Computed values

Within transition-state theory on optB88-vdW//r²SCAN+rVV10, Mo(CO)6 adsorbed on a full inhibitor layer of thiophene (bound by thiophene → C4H3S* + ½ H2; 3.9 per nm²) on bare TiN(100) slab (in-plane cell area 1.78 nm²) (remark: not checked against measurements; its electronic state is in doubt; with estimated vibrations) is found to have a Arrhenius activation energy of molecular desorption (250 °C) of 0.56 eV, a log10 of the rate constant of molecular desorption in s⁻¹ (150 °C) of 9.7, a log10 of the rate constant of molecular desorption in s⁻¹ (250 °C) of 11.0 and a log10 of the rate constant of molecular desorption in s⁻¹ (350 °C) of 11.9.